Sr₂CN₂F₂ [P3̄m1] by DFT (PBEsol) => C33 123.4 GPa, C44 7.99 GPa, ν_VRH 0.382, v_L (polycrystal) 4.958 km s⁻¹, speed of sound (shear waves, polycrystal) 2.170 km s⁻¹, elastic Debye temperature θ_D 286.5 K
HfIr₂B₂ [I4/mmm] by hybrid DFT (HSE06) => C33 489.2 GPa, C44 172.0 GPa, ν_VRH 0.258, v_L (polycrystal) 5.717 km s⁻¹, speed of sound (shear waves, polycrystal) 3.266 km s⁻¹, elastic Debye temperature θ_D 469.0 K
Li2Cd2PBi [R3m] by DFT (PBEsol) => C33 89.29 GPa, C44 24.43 GPa, ν_VRH 0.283, v_L (polycrystal) 3.587 km s⁻¹, speed of sound (shear waves, polycrystal) 1.974 km s⁻¹, elastic Debye temperature θ_D 233.1 K
MgLa₂GaN [P4/mmm] by hybrid DFT (HSE06) => C33 109.5 GPa, C44 63.15 GPa, ν_VRH 0.225, v_L (polycrystal) 5.031 km s⁻¹, speed of sound (shear waves, polycrystal) 2.996 km s⁻¹, elastic Debye temperature θ_D 348.8 K
Ti₂NP [R3m] by DFT (PBEsol) => C33 414.1 GPa, C44 180.8 GPa, ħω_p (directional average) 2.006 eV, in-plane Drude plasma frequency 2.045 eV, unscreened plasma frequency along c 1.928 eV, product of resistivity and electron mean free path, averaged over directions 53.06 10⁻¹⁶ Ω m²
Sr2CaSbBr2Cl [P4/mmm] by DFT (PBEsol) => C33 82.16 GPa, C44 12.43 GPa, maximum zone-centre vibrational frequency of the computational cell 195.5 cm⁻¹, ν_VRH 0.243, v_L (polycrystal) 3.873 km s⁻¹, speed of sound (shear waves, polycrystal) 2.257 km s⁻¹
RbMgScCl₆ [P312] by DFT (PBEsol) => C33 18.08 GPa, C44 6.97 GPa, ν_VRH 0.308, v_L (polycrystal) 3.475 km s⁻¹, speed of sound (shear waves, polycrystal) 1.829 km s⁻¹, elastic Debye temperature θ_D 197.7 K
TiMo₂AlN₄ [P3m1] by DFT (PBEsol) => C33 450.1 GPa, C44 57.75 GPa, ν_VRH 0.391, v_L (polycrystal) 7.329 km s⁻¹, speed of sound (shear waves, polycrystal) 3.097 km s⁻¹, elastic Debye temperature θ_D 462.4 K